DFT results

Calculations on a two-dimensional crystal of Ti<sub>2</sub>CF<sub>2</sub> MXene (1-layer) with PBEsol+DMFT yield a theoretical band gap of 0.0 eV.
With PBEsol, we obtain for the (001) LiRuO<sub>3</sub> surface (P2<sub>1</sub>/m) (14.2-Å-thick slab) a theoretical band gap of 0.0 eV.
With BLYP, we obtain for CsF<sub>2</sub> (I4/mmm) a theoretical band gap of 0.0 eV.
With PBEsol+DMFT, we obtain for Fe2Pt2PdNi2 (C2/m) a theoretical band gap of 0.0 eV.
Calculations on AuAg (Pmma) with HSEsol yield a theoretical band gap of 0.0 eV.
With HSE06, we obtain for BaCa4Te3Se2 (Cm) a theoretical band gap of 2.3 eV.
Calculations on the (11-20) KAsSeO<sub>6</sub> surface (P312) (9.7-Å-thick slab) with HSE06 yield a theoretical band gap of 4.2 eV.
With HSE06, we obtain for a thin (110)-oriented layer of Ta<sub>5</sub>W<sub>4</sub>Ru (~9 Å thick) a theoretical band gap of 0.0 eV.
Calculations on a two-dimensional crystal of ZrPtSSe<sub>3</sub> (Cm) (N = 2 layers) with HSE06+D3 yield a theoretical band gap of 1.0 eV.
Calculations on a (10-10) film of Sc6Zr2Ag (about 15 Å thick (on the ordered crystal's own axes), with Lu for the outermost Sc) with HSE06 yield a theoretical band gap of 0.0 eV.
Calculations on K<sub>2</sub>PtH<sub>4</sub> (P4<sub>2</sub>/mnm) with HSE06 yield a theoretical band gap of 4.4 eV.
Calculations on the (001) BiTeS surface (C2/m) (22.5-Å-thick slab) with vdW-DF3-opt2 (remark: doubtful: the gap is so narrow that the bands may be crossed or inverted) yield a theoretical band gap of 0.1 eV.